With rev-vdW-DF2, we obtain for Fe on the Mo site (Fe(Mo)) in ordered W0.5Mo0.5SSe [P-6m2] (doped with 11.1% iron) a calculated gap between filled and empty levels of 0.000 eV. With DFT-LDA, we obtain for a neutral As vacancy (V(As)) (8-fold site) in ZrAs2 (zirconium arsenide) [Pnma] (cell size N_atoms = 24) a density of states within about 0.4 eV of the Fermi level of 0.256 states/eV per atom. With GGA-PBE, we obtain for a neutral Nb vacancy (V(Nb)) (5-fold site) in a sheet of Nb2O5 (niobium oxide) (cell size N_atoms = 28) (remark: doubtful) a work function of 9.11 eV. Calculations on As on the Se site (As(Se)) in ordered WS1.5Se0.5 [P3m1] (substituted fraction x = 1/4) with DFT-LDA (remark: doubtful) yield a net spin moment of the cell of 0.306 μB and a largest spin moment on one atom of 0.033 μB. With HSE06@PBE, we obtain for the (110) surface plane of chalcopyrite-type ZnGeP2 (7.8 Å slab) an electron affinity of 4.42 eV. In the lab, ZnGeP2 (I-42d) shows an electron affinity of 3.58 eV. With GGA-PBE, we obtain for the (100) surface plane of LiAg3Cl4 (lithium silver chloride) [C2/m] (19.1 Å slab) a surface energy of 0.22 J/m². Calculations on SiGe2N4 [Fd-3m] with PBE+D3 (remark: doubtful: it includes the strain energy of another functional's geometry) yield an energy of mixing from Ge3N4 and Si3N4 in the Fd-3m structure of 94.04 meV/atom. With GGA-PBE, we obtain for F on the O site (F(O)) in rutile-type SiO2 (substituted fraction x = 1/16) (remark: doubtful: it includes the strain energy of another functional's geometry) a substitution energy of 4.07 eV. With GGA-PBE, we obtain for the (010) surface plane of Rb2NiTe2 (rubidium nickel telluride) [Immm] (16.3 Å slab) a mean distance to the nearest neighbour of 2.955 Å, a distance between the film's outermost nuclei of 15.18 Å and a shortest distance between two atoms of 2.558 Å. With PBE+D3(BJ), we obtain for ZrSeTe [P3m1] a density of states within about 0.2 eV of the Fermi level of 0.257 states/eV per atom and a mean Fermi velocity of 4.225 10⁵ m/s. With GGA-PBEsol, we obtain for GaAlNAs [R3m] a formation energy of -0.26 eV per atom. With GGA-PBE, we obtain for CsCl-type CoSi a lattice constant a of 2.784 Å, a density of 6.694 g/cm³, a mean distance to the nearest neighbour of 2.411 Å and a shortest distance between two atoms of 2.411 Å. When CoSi (cubic, P213) is measured, the density is 6.65 g/cm³. Calculations on Ge with GFN1-xTB (tight binding) yield a bulk modulus of 69 GPa. Measurements on it find a bulk modulus of 75.8 GPa. With PET-OMAD-S (machine-learned potential), we obtain for a neutral In vacancy (V(In)) in InGaSbBi [R3m] (28-atom supercell, referenced to the pure elements) a formation energy of 0.87 eV. With GFN1-xTB (tight binding), we obtain for Ge on the P site (Ge(P)) in B3N2P [P3m1] (substituted fraction x = 1/4) a density of states within about 0.4 eV of the Fermi level of 0.049 states/eV per atom. With GGA-PBEsol, we obtain for a neutral Nb vacancy (Vac(Nb)) (site 3 of 4) in Ta3Nb4VN8 (tantalum niobium vanadium nitride) [Cm] (cell size N_atoms = 32) a density of states within about 0.4 eV of the Fermi level of 0.252 states/eV per atom. With r²SCAN, we obtain for the (11-20) surface of LaYO3 [P-3m1] (3.8 Å film) a surface energy of 1.08 J/m². Calculations on Rb2CdI3Cl [Immm] with PET-MAD-S 1.6 (machine-learned potential) (remark: doubtful: the cell and its end members may not have kept one structure) yield an energy of mixing from Rb2CdCl4 and Rb2CdI4 in the I4/mmm structure of -7.912 meV/atom. With DFT-LDA, we obtain for the (010) surface of Al4PAs3 [Cm] (10.0 Å film) a calculated band gap of 0.85 eV. Calculations on the (110) surface plane of rutile HfO2 (13.8 Å slab) with HSE yield an electron affinity of 3.06 eV. When HfO2 (phase not stated) is measured, the electron affinity is 2.7 eV. With GGA-PBEsol, we obtain for the (010) surface of fergusonite LaNbO4 [C2/c] (11.4 Å film) an electron affinity of 3.24 eV. With GGA-PBE, we obtain for the (110) surface plane of Ti2CN [P4/mmm] (10.7 Å slab) a density of states within about 0.2 eV of the Fermi level of 0.330 states/eV per atom. Calculations on a neutral W vacancy (V(W)) (next to 6 Se) in WSSe [P-6m2] (cell size N_atoms = 24) with PBE+D3(BJ) yield a net spin moment of the cell of 0.016 μB and a largest spin moment on one atom of 0.002 μB. With GGA-PBEsol, we obtain for the (10-10) surface plane of ordered Ge0.75Si0.25 [P6_3mc] (film thickness: 13.7 Å, termination: H) an electron affinity of 3.74 eV.